Q: What does r2SCAN meta-GGA give for CoPt₂Al₂ in I4/mmm?
A: The density is 12.46 g/cm³, the energy above competing phases is 167 meV/atom, the cohesive energy is 5.37 eV/atom and the states at Fermi level is 0.32 per eV per atom.

Q: What does r2SCAN meta-GGA give for SrTh₄(AsO₄)₆ in P1?
A: The density is 5.85 g/cm³, the energy above competing phases is -17 meV/atom and the cohesive energy is 5.66 eV/atom.